Calculated properties

We ran rev-vdW-DF2//r²SCAN+rVV10 on phenol adsorbed on bare monoclinic ZrO2(-111) (molecular adsorption, coverage 0.75 nm⁻²) (remark: at best metastable, as a reacted form is lower in r2SCAN+rVV10) and found that its E_ad (negative values indicate attraction to the surface) is -1.39 eV. We ran r²SCAN+rVV10//rev-vdW-DF2 on SiH2I2(ads) on TaSi2(10-12) (Si-term., 7.9 CH3/nm² preadsorbed) (supercell area of 1.53 nm²) (remark: the same calculation in rev-vdW-DF2 missed its lab check on clean surfaces; the surface itself rearranges; an adsorbed state may be short-lived; it may split as it lands; the layer has a lower arrangement that the search missed) and found that its adsorption energy, with more negative values meaning stronger binding is -0.51 eV.